Calculated properties

Compound, Space group, System, Method, Energy relative to the unstrained structure [meV/atom], Tension-positive uniaxial stress [GPa]
tetragonal Sn2Pb3SeTe4, #107, -1.2% [100] uniaxial strain, PET-OMAD-S (machine-learned potential), 0.447, -0.383